Computed values

Within optPBE-vdW, YRhSi (space group P4/nmm) is found to have a near-Fermi-level density of states (DOS, window half-width ≈ 0.2 eV) of 0.682 states/eV per atom.
Within DFT-HSE06, In3AuBi4 (space group I-42m) is found to have a near-Fermi-level density of states (DOS, window half-width ≈ 0.2 eV) of 0.438 states/eV per atom.
Within DFT-PBEsol, HfPt2Au (space group I4/mmm) (-0.5% (001) biaxial strain) is found to have a near-Fermi-level density of states (DOS, window half-width ≈ 0.2 eV) of 0.295 states/eV per atom, a mean carrier speed at the Fermi energy of 6.799 10⁵ m/s, an E_strained − E_unstrained of 0.727 meV/atom and an average in-plane normal stress (+ tensile, − compressive) of -1.465 GPa.
Within DFT-PBEsol, W3Fe5 (space group P4/mmm) (pressurized to 4.5 GPa) is found to have a near-Fermi-level density of states (DOS, window half-width ≈ 0.2 eV) of 0.815 states/eV per atom, a near-E_F spin polarization of 3.15 % and a largest single-site spin moment (m_max) of 1.976 μ_B.
Sr2MgAlIn2 (space group Cm) (uniaxial strain ε = +2.25% along [010]) was studied in MS-PBEl, where its near-Fermi-level density of states (DOS, window half-width ≈ 0.2 eV) equals 0.413 states/eV per atom, its E_strained − E_unstrained equals 3.043 meV/atom and its uniaxial normal stress (compression negative) equals 1.270 GPa.
alpha-Ti (uniaxial strain ε = +1% along [11-20]) was studied in TM, where its near-Fermi-level density of states (DOS, window half-width ≈ 0.2 eV) equals 1.041 states/eV per atom, its mean carrier speed at the Fermi energy equals 2.856 10⁵ m/s, its E_strained − E_unstrained equals 0.521 meV/atom and its uniaxial normal stress (compression negative) equals 1.458 GPa.
inverse perovskite La3InO (+2.25% strain along the [110] axis, no transverse cell relaxation) was studied in DFT (LDA), where its near-Fermi-level density of states (DOS, window half-width ≈ 0.2 eV) equals 0.672 states/eV per atom.
Within LDA (VWN), HfMo2C2N (space group P3m1) is found to have a near-Fermi-level density of states (DOS, window half-width ≈ 0.2 eV) of 0.334 states/eV per atom.
Within DFT-PBEsol, HfTaCSb (space group P-6m2) is found to have a near-Fermi-level density of states (DOS, window half-width ≈ 0.2 eV) of 0.357 states/eV per atom, a polycrystalline shear modulus in the Voigt-Reuss-Hill approximation of 87.74 GPa, an E_VRH of 225.3 GPa, an elastic constant C11 of 251.6 GPa, an elastic constant C12 of 117.9 GPa and an elastic constant C13 of 134.4 GPa.
Pd3Al (space group Pm-3m) was studied in mBEEF, where its near-Fermi-level density of states (DOS, window half-width ≈ 0.2 eV) equals 0.766 states/eV per atom and its mean carrier speed at the Fermi energy equals 3.691 10⁵ m/s.
Within WC, TiMoCN (space group I-4m2) is found to have a near-Fermi-level density of states (DOS, window half-width ≈ 0.2 eV) of 0.577 states/eV per atom.
TiTe2 (space group P63mc) was studied in DFT-r2SCAN, where its near-Fermi-level density of states (DOS, window half-width ≈ 0.2 eV) equals 0.436 states/eV per atom.
Within DFT-r2SCAN, Ag2ZnPbTe4 (space group I-42m) (pressurized to 2 GPa) is found to have a near-Fermi-level density of states (DOS, window half-width ≈ 0.2 eV) of 0.267 states/eV per atom.
Within DFT-r2SCAN, SrCu2Ga (space group R-3m) is found to have a near-Fermi-level density of states (DOS, window half-width ≈ 0.2 eV) of 0.443 states/eV per atom, a mean carrier speed at the Fermi energy of 6.656 10⁵ m/s, a Drude plasma energy ħω_p averaged over directions of 5.794 eV, an ab-plane unscreened plasma frequency of 6.903 eV, a c-axis Drude plasma frequency of 2.329 eV and an orientationally averaged ρλ figure of merit of 12.68 10⁻¹⁶ Ω m².
L12 AlCu3 (space group Pm-3m) (at 3 GPa) was studied in LDA (VWN), where its near-Fermi-level density of states (DOS, window half-width ≈ 0.2 eV) equals 0.295 states/eV per atom and its mean carrier speed at the Fermi energy equals 10.85 10⁵ m/s.
FePt2Cd (space group P4/mmm) was studied in DFT-r2SCAN, where its near-Fermi-level density of states (DOS, window half-width ≈ 0.2 eV) equals 0.484 states/eV per atom, its mean carrier speed at the Fermi energy equals 5.072 10⁵ m/s, its near-E_F spin polarization equals -58.84 % and its largest single-site spin moment (m_max) equals 3.443 μ_B.